First-principles data

| compound | symmetry | method | remark | magnetization M [μB/atom] |
|---|---|---|---|---|
| Ca$_2$Co$_{12}$P$_7$ | P$\bar{6}$ | DFT (r2SCAN) | - | 0.36 |
| α-MnMoO$_4$ | - | r2SCAN+U+rVV10 | - | 0.00 |
| Cd2SnSiP4 | I-4 | r2SCANh | - | 0.00 |
| Au$_2$Sb$_3$ | R$\bar{3}$m | r2SCAN+D4 | - | 0.00 |
| C$_3$NbTi$_5$ | C2/m | r2SCAN+rVV10 | - | 0.00 |
| N$_6$WZr$_3$ | Cmc2$_1$ | DFT (r2SCAN) | - | 0.00 |
| Y2Ni2Hg | Cmmm | DFT (r2SCAN) | - | 0.00 |
| Cs$_2$I$_6$Ti | Fm$\bar{3}$m | r2SCAN+rVV10 | - | 0.00 |
| Nd2MgO4 | Pnma | DFT (r2SCAN) | 4f moments left out | 0.00 |
| pyrochlore Ge$_2$Ho$_2$O$_7$ | - | DFT (r2SCAN) | 4f moments left out | 0.00 |
| La$_6$MoO$_{12}$ | R$\bar{3}$ | DFT (r2SCAN) | - | 0.00 |
| C$_2$Na$_2$Pd | P$\bar{3}$m1 | r2SCAN+rVV10 | - | 0.00 |
| Au$_3$Cd$_2$K | Cmcm | DFT (r2SCAN) | - | 0.00 |
| Ag2HgSnS4 | I-42m | r2SCAN+rVV10 | - | 0.00 |
| CdSnAsP | I212121 | r2SCAN+rVV10 | - | 0.00 |
| Cu$_4$HgY | F$\bar{4}$3m | DFT (r2SCAN) | - | 0.00 |